r²SCAN+rVV10 predicts that an inhibitor layer of butyl(dimethylamino)dimethylsilane (bound by SiMe2(nBu)(NMe2) + H* → SiC6H15* + C2H7N) on amorphous SiO2 with 4.1 OH per 100 Å² of surface (1.45 nm² cell) (remark: this method missed its lab check on layers' densities and losses; one patch of a glass that a learned potential made; the slab has a lower form) has a reaction energy per added molecule (from 0 to 0.7 per nm²) of -1.31 eV, a reaction energy per added molecule (from 0.7 to 1.4 per nm²) of -1.09 eV, a reaction energy per added molecule (from 1.4 to 2.1 per nm²) of -1.27 eV and a reaction energy per added molecule (from 2.1 to 2.8 per nm²) of -0.64 eV.